First-principles data

Formula	Space group	System	Functional	Remark	Result
gaseous Pt(OAc)2	-	name: bis(acetato)platinum	G0W0@ωB97X-D3(BJ)//ωB97X-D3(BJ)	not checked against measurements	binding energy of occupied level 13, counted from the highest, with levels of like energy grouped 14.9 eV; binding energy of occupied level 14, counted from the highest, with levels of like energy grouped 16.5 eV; binding energy of occupied level 15, counted from the highest, with levels of like energy grouped 16.6 eV; binding energy of occupied level 16, counted from the highest, with levels of like energy grouped 16.9 eV; binding energy of occupied level 17, counted from the highest, with levels of like energy grouped 17.3 eV; binding energy of occupied level 18, counted from the highest, with levels of like energy grouped 18.9 eV
nitrided SiO2 on 4H-SiC(11-20)	-	N atom (bonded to 3 Si at 1.75 to 1.77 Å; 5.9 Å from the defect's centre; 0.9 Å into the 4H-SiC from the interface) at interstitial H (charge -1; 3.5 Å into the amorphous SiO2 from the interface) in a stack	HSE06 ΔSCF	atoms' shifts narrowly missed their lab check; one small model of the interface	N 1s CEBE (zero at EV of 4H-SiC, scale calibrated to one measured line) 395.80 eV
surface reaction CH3CH2OH_ads → CH2CH2OH_ads + H_ads on Mo(110) with 2.9 × 10¹⁴ cm⁻² of preadsorbed (CH3)3CN	-	1.75 nm² cell	optB88-vdW//rev-vdW-DF2	the same calculation in rev-vdW-DF2 missed its lab check on clean surfaces' barriers	transition-state energy relative to the adsorbed reactant 1.08 eV; activation barrier for the back reaction starting from separately adsorbed products 1.28 eV; ETS relative to the gas-phase reactant 0.36 eV
barium zirconate(110) surface	Pm-3m, No. 221	cubic perovskite structure, 17.8 Å slab, with a stepped cut in a cell of 5.95 × 8.41 Å, for the outermost O atom	DFT-r2SCAN	-	net Bader charge -1.32 e; nearest O–Zr separation 1.92 Å
the second transition state in the aqueous cleavage of the Si-N bond of SiF3-NHSiH3 (a cluster model of silicon nitride) by OH⁻	-	4 further explicit waters, etchant at 1 mol/L, associative path; at this point: H transfer	B3LYP-D4/C-PCM	-	Si–N distance to the leaving group 1.894 Å; modulus of the imaginary frequency ωi 839 1/cm
first transition state in the aqueous cleavage of the Si-Si bond of SiF2-Si on an edge of a ten-atom cage cut from silicon and capped with H, as on a (100) face (a cluster model of silicon) by water (helped by NH3)	-	3 further explicit waters, etchant at 1 mol/L, associative path; at this point: Si-O forms	ωB97M-V/SMD//B3LYP-D4	-	Wiberg bond order between the central Si and the leaving Si 0.92; central Si atomic charge (IAO) 1.18 e; IAO charge on the leaving Si -0.02 e; bond order (Wiberg) of the nascent Si–O bond 0.22
clean (0001) surface of cobalt	-	band of the C-H stretch of CH bonded to two C (2 modes per cell) at the reacting site after the step aniline → NHPh* + H* (aniline dissociates at a bond to H), 0.8 nm² cell	rev-vdW-DF2	not checked against measurements; the product may have lower forms	integrated IR absorption intensity per cell, polarised along the surface normal 0.0 km/mol
molybdenum phosphide	P-6m2, No. 187	Pt in solid solution, rich limits set by the pure elements or spontaneous vacancies, ignoring other compounds	PBEsol on r2SCAN geometries	the same calculation in r2SCAN missed its lab check; this route is in doubt	equilibrium activation energy for diffusion by the Mo vacancy mechanism, relative to its most stable site (Mo-rich limit) 6.55 eV; equilibrium activation energy for diffusion by the Mo vacancy mechanism, relative to its most stable site (P-rich limit) 4.55 eV
BAs	F-43m	interstitial O at the As core of the 90° Shockley partial, Burgers vector 1/6⟨112⟩, line along ⟨110⟩, glide plane (111), core structure: glide set, with the double-period reconstruction, one defect per 13.5 Å of line	DFT-r2SCAN	this method missed its lab check in Si; the clean core has a lower form, which was corrected for; the core shifts or is rebuilt, so it depends on the defects' spacing	dislocation binding energy of the defect with charge 0, positive if attractive 2.16 eV
baddeleyite-type hafnia	-	oxygen-site sulfur complexed with hafnium-site titanium, in its lowest form at each charge	DD-r2SCAN	the supercell may bias an open shell's anisotropy; not checked against measurements	lowest diagonal component of the elastic dipole tensor in its principal axes, for charge state -2 and a Fermi level at the valence band edge (positive if it swells the crystal) -1.2 eV; elastic dipole tensor, middle principal component, q = -2, EF at VBM, positive if the defect expands the lattice 12.3 eV; highest principal component of the elastic dipole tensor, P_max (charge state -2, Fermi level at the valence band maximum, positive for expansion of the host) 22.4 eV
β-Ga2O3	C2/m	interstitial H next to interstitial O, net spin 0 μB at charge +1 and 1 μB at charge 0	HISS	one charge is never the lowest (negative U); this method missed its lab check	donor level (+1/0) above Ev 3.84 eV; donor ionization energy (+1/0) 1.55 eV
otherwise clean GaAs(110) under +1.5% in-plane strain	-	reaction CH3* + H* → CH4(g) (recombinative desorption) at two bonded surface atoms (Ga-CH3 and As-H), 1.39 nm² cell	transition-state theory on rev-vdW-DF2//r2SCAN+rVV10	r2SCAN+rVV10 missed its lab check on barriers; a higher saddle may lie on the way	decadic logarithm of the kinetic constant for passing over the barrier, k in s⁻¹, at 400 °C 2.4; decadic logarithm of the kinetic constant for passing over the barrier, k in s⁻¹, at 550 °C 4.4; decadic logarithm of the kinetic constant for passing over the barrier, k in s⁻¹, at 700 °C 5.8
c-boron nitride	-	hydrogen interstitial complexed with the hydrogen interstitial, charge 0, C3v symmetry, atom: the defect's H nearest to N, with 1 N and 1 B as neighbours	DFT-r2SCAN	-	N–H–B bond angle 178 degrees; H···A distance (A = nearest acceptor faced by N–H, here N) 2.03 Å; D···A distance (N–H···N, nearest acceptor faced by the bond) 2.8 Å; θ(N-H...N) to the closest acceptor in front of the N-H bond 133 degrees
pentatitanium trisilicide	P6_3/mcm, No. 193	Ar bound to the Si vacancy	DFT-r2SCAN	not checked against measurements	log10 of the vacancy concentration per host atom required to trap 50% of the Ar at 100 °C -12.3; log10 of the vacancy concentration per host atom required to trap 50% of the Ar at 400 °C -7.5; log10 of the vacancy concentration per host atom required to trap 50% of the Ar at 800 °C -5.3
amorphous In-Ga oxide (In:Ga = 1:2)	-	O atom (bonded to 3 Ga; to 1 In and 2 Ga without the defect; 2.62 Å from the defect) at interstitial H (charge -1; as a hydroxyl; nearest metals Ga at 2.4 Å, Ga at 2.6 Å, In at 2.7 Å, Ga at 2.9 Å and In at 2.9 Å)	DFT-r2SCAN	such values missed their lab check; a learned potential made the glass; metals trap two of the electrons, and in HSE06 such forms are almost never as stable as charge +1; includes a lasting rearrangement of the glass	nuclear quadrupole coupling constant C_Q of ¹⁷O 4.34 MHz; quadrupole asymmetry parameter η 0.81
gaseous AsMe2(NEt2)	-	name: (diethylamino)dimethylarsine	G0W0@ωB97X-D3(BJ)//ωB97X-D3(BJ)	-	binding energy of occupied level 7, counted from the highest, with levels of like energy grouped 13.1 eV; binding energy of occupied level 8, counted from the highest, with levels of like energy grouped 13.9 eV; binding energy of occupied level 9, counted from the highest, with levels of like energy grouped 14.4 eV; binding energy of occupied level 10, counted from the highest, with levels of like energy grouped 14.4 eV; binding energy of occupied level 11, counted from the highest, with levels of like energy grouped 14.8 eV; binding energy of occupied level 12, counted from the highest, with levels of like energy grouped 15.9 eV